In₅CoY (space group #123) by r²SCAN → volume 22.0 Å³/atom
La3CuZn3 (space group Imm2) by r²SCAN → La 5d partial density of states at the Fermi level per eV per La atom 1.34, La 4f partial density of states at the Fermi level per eV per La atom 0.15, Cu 3d partial density of states at the Fermi level per eV per Cu atom 0.085, Zn 3d partial density of states at the Fermi level per eV per Zn atom 0.012
AlInCu₂Pd₂Ti₂ (space group #115) by r²SCAN → shear modulus of elasticity 47.3 GPa, modulus of elasticity 129 GPa, Poisson ratio 0.36, crystallographic density Dx 8.01 g/cm3, incompressibility K 152 GPa, universal anisotropy index A^U 3.9
InLaSr (space group #62) by r²SCAN → ⟨V_Bader⟩(Sr) 23.2 Å3, ⟨V_Bader⟩(La) 30.5 Å3, ⟨V_Bader⟩(In) 51.2 Å3
Zn₃ReZr₄ (space group #123) by r²SCAN → reflectance at a wavelength of 450 nm 52 %, reflectance at a wavelength of 550 nm 51 %, reflectance at a wavelength of 633 nm 52 %, reflectance at a wavelength of 650 nm 52 %
FeNiCl₆ (space group #12) by HSE → theoretical VBM–CBM gap 1.06 eV
La2Au3ZnGe4 (space group P-4m2) by r²SCAN → absorptive part of the interband relative permittivity at 3 eV 15, absorptive part of the interband relative permittivity at 5 eV 6.6
Sr₂SeF₂ (space group #139) by r²SCAN → in-plane (ab) electron effective mass 0.61 m_e, electron mass parallel to the c-axis 0.89 m_e
Ag₂Sr₈N (space group #12) by r2SCAN+rVV10 → elastic stiffness constant C44 3.9 GPa, elastic stiffness constant C55 12.8 GPa, elastic stiffness constant C66 7.9 GPa, elastic stiffness constant C15 -3.9 GPa, elastic stiffness constant C25 -1.3 GPa, elastic stiffness constant C35 2.6 GPa
La8Co3Ru (space group Cm) by r²SCAN → average partial charge on lanthanum by Bader partitioning 0.76 e, average partial charge on cobalt by Bader partitioning -1.48 e, average partial charge on ruthenium by Bader partitioning -1.67 e
GaNi₁₂Si₃ (space group #123) by r²SCAN → Si 3p orbital occupancy per atom 3.0, band center ε_3p − EF of occupied Si states -5.11 eV
ZrTaAs (space group Pnma) by r²SCAN → distance between the nearest tantalum and arsenic atoms 2.62 angstrom, distance between the nearest zirconium and arsenic atoms 2.77 angstrom